protolytic elimination of HF from GaF3 + H2O2 to form Ga(OOH)F2 in the gas phase | ωB97M-V//ωB97X-D3(BJ) | reaction enthalpy ΔHr (298 K) 24.8 kJ/mol | Gibbs free energy of the products relative to the reactants at 100 °C and 1 bar 27.8 kJ/mol | Gibbs free energy of the products relative to the reactants at 200 °C and 1 bar 28.5 kJ/mol | Gibbs free energy of the products relative to the reactants at 300 °C and 1 bar 29.1 kJ/mol | Gibbs free energy of the products relative to the reactants at 400 °C and 1 bar 29.5 kJ/mol
amorphous In-Ga mixed oxide with a molar In-to-Ga ratio of 1:1, O atom (bonded to 1 In and 3 Ga; 3.38 Å from the defect) at an O vacancy holding two H (charge 0; as two H on metals; the missing O was bonded to 3 In and 1 Ga; nearest metals In at 1.9 Å, In at 2.1 Å, Ga at 2.4 Å, In at 2.5 Å and In at 3.9 Å) | r2SCAN (remark: such values missed their lab check; a learned potential made the glass) | ¹⁷O quadrupole coupling C_Q (eQV_zz/h) 3.47 MHz | asymmetry ηQ of the quadrupole coupling tensor 0.39
protolytic elimination of HF from SiF4 + CH3C(O)OH to form SiF3OC(CH3)(O) in the gas phase | CCSD(T)//ωB97X-D3(BJ) | reaction enthalpy ΔHr (298 K) 50.3 kJ/mol
AsGa, Zn_{Ga}–V_{As} center, charge +1, spin 1/2, about Cs symmetry, nucleus: Ga with 3 As at 2.45 to 2.46 Å, with the most spin | HSE06 (remark: this charge is never the stable one; the isotropic part lacks core polarization) | smallest-magnitude principal value of the ⁶⁹Ga hyperfine tensor 760 MHz | ⁶⁹Ga A-tensor eigenvalue of intermediate magnitude 761 MHz | ⁶⁹Ga principal hyperfine coupling constant (largest in magnitude) 972 MHz
Co substituting for Al at the Σ9 (221)[1-10] symmetric tilt grain boundary in CsCl-type RuAl, 3.75 solute atoms per nm² | r2SCAN + Landauer transport (remark: this method missed its lab check on pure metals' clean boundaries; what a magnetic solute adds depends strongly on the functional; may not be converged) | RA of the spin-up channel alone 1.99 fΩ m² | spin-down channel area-specific resistance 3.01 fΩ m²
4H-SiC(0001) with a single hydrogen atom chemisorbed on each first-layer Si atom, etch step (*C)3Si• + Cl2(g) → (*C)3SiCl + Cl(g) (the dangling bond taking Cl from Cl2), cell area 0.98 nm² | HSE06-D3(BJ)//r2SCAN+rVV10 with a ωB97M-V cluster correction (remark: not checked against measurements; its electronic state is in doubt; on the hexagonally stacked one of this polytype's two terraces; without the halogen atom's spin-orbit coupling) | ΔE (separated reactants → adsorbed products) -2.70 eV
Si adsorbed on free-standing monolayer 1T-HfS2 | HSE06 (remark: such values missed their lab check) | (2+/1+) level relative to the valence band maximum 1.49 eV | (2+/1+) level's depth below the conduction band minimum 0.69 eV | ε(+2/+1) − E_vac -5.56 eV | (1+/0) level relative to the valence band maximum 1.75 eV | (1+/0) level's depth below the conduction band minimum 0.43 eV | ε(+1/0) − E_vac -5.31 eV
interfacial O in the Ir(111)/Si3N4(0001) coincidence interface (beta polymorph of Si3N4), solute coverage 1 atom per 1.60 nm², 25:3 coincidence cell, 30° rotation, Si3N4 strained 3.2% and 3.2% | PBEsol (remark: the same calculation in r2SCAN missed its lab check; an idealized interface, with no sites tried inside the Si3N4; the fracture surfaces are metastable; includes a transfer of charge that parted faces wouldn't have) | effect of solute on work of separation, per solute atom, Rice-Wang (positive = cohesion-enhancing, negative = embrittling), Si3N4-side fracture surface carrying the solute 0.71 eV
IrO2 (space group P4_2/mnm), Li_{Ir} | RPBE on r2SCAN geometries (remark: not checked against measurements) | defect formation energy of dissolved Li, chemical potentials fixed by bulk Li and bulk Ir -2.03 eV
*SiI2N(CH3)2 decomposition to *N(CH3)2 + *SiI2 over the Si-terminated (021) facet of ZrSi2 (lattice constants c < a < b) | RPBE//rev-vdW-DF2 (remark: not checked against measurements) | surface reaction energy ΔE, each adsorbate in its own cell -0.74 eV
In-Ga-Zn oxide (amorphous, 2:3:1 metal atomic ratio), In atom (bonded to 4 O; to 5 O without the defect; 3.43 Å from the defect) at interstitial H (charge +1; as a hydroxyl; nearest metals Ga at 2.4 Å, In at 2.5 Å, Ga at 2.5 Å, Ga at 2.8 Å and Ga at 3.0 Å) | HSE06 on r2SCAN geometries (remark: such values missed their lab check, which had only other elements; a learned potential made the glass; includes a lasting rearrangement of the glass; the sign means little, as η is near 1) | ¹¹⁵In nuclear quadrupole coupling constant (C_Q) 161 MHz
GaN, Cd_{Ga}–Zn_{Ga} center, charge -1, spin 1/2, about C1 symmetry, nucleus: Zn with 4 N at 2.00 to 2.02 Å, part of the defect, 2.01 Å from the atom with the most spin | PBEsol on HSE06 geometries | zinc-67 nuclear quadrupole coupling constant (NQCC) 15.9 MHz | spin-up minus spin-down electron count in the atom's Voronoi cell 0.040 electrons
quartz (O2Si) (space group P3_221), Al_{Si}–Zr_{Si} center, global-minimum configuration found for each charge state | HSE06 (remark: the pair may not be bound; not checked against measurements) | lowest eigenvalue of the elastic dipole tensor in charge state -1, with the Fermi level at the VBM (positive for lattice expansion) 2.1 eV | intermediate principal component of the defect elastic dipole in charge state -1, Fermi energy at the valence-band maximum, positive for a defect that expands the host 5.3 eV | maximum principal elastic dipole, charge -1, EF − E_VBM = 0 (positive for expansion) 11.2 eV
a single Cr adatom on Pd(100) | RPBE (remark: the same calculation in r2SCAN+rVV10 missed its lab check on metal adatoms; the slab's magnetism may be an artefact) | adatom binding energy relative to the free atom (negative = bound) -3.052 eV
Si, Al_{Si}–Se_{Si} center, global-minimum configuration found for each charge state | r2SCAN | (1+/0) level relative to the valence band maximum 0.58 eV | pressure dependence of the (+1/0) level above EV, d(ET − EV)/dP -5 meV/GPa | pressure coefficient of EC − ε(+1/0) -13 meV/GPa
Cu at the Ir/α-Al2O3 coincidence phase boundary, (111) plane of Ir against the Al-terminated (0001) plane of α-Al2O3, solute at the most compressed of the Ir sites, 0.77 nm² of interface per solute, matching 3:1 surface unit cells, rotated 30°, Al2O3 at -1.1% and -1.1% strain | r2SCAN (remark: not checked against measurements; an idealized interface, with no sites tried inside the Al2O3; the cell's two interfaces act on each other across the thin layer) | E_seg vs. substitutional solute in bulk Ir (E_seg < 0: segregation favored) -0.42 eV